DFT results

Calculations on a Ta dopant on a Hf site adjacent to an Al dopant on a Hf site in monoclinic HfO2 (charge +1, spin 1/2, about C1 symmetry, nucleus: O with 1 Al at 2.08 Å and 2 Hf at 2.28 to 2.31 Å, with the most spin) with r²SCAN on HSE06 geometries (remark: a lower, rearranged state exists) yield a quadrupole coupling eQVzz/h of ¹⁷O of -12.4 MHz and a net spin on the atom (in its Voronoi cell) of 0.774 electrons.
Calculations on a Ta dopant on a Zr site adjacent to a La dopant on a Zr site in monoclinic ZrO2 (charge +1, spin 1/2, about C1 symmetry, nucleus: O with 3 Zr at 2.06 to 2.16 Å, 2.79 Å from the atom with the most spin) with r²SCAN on HSE06 geometries (remark: a lower, rearranged state exists; the sign means little, as η is near 1) yield a quadrupole coupling eQVzz/h of ¹⁷O of -0.51 MHz.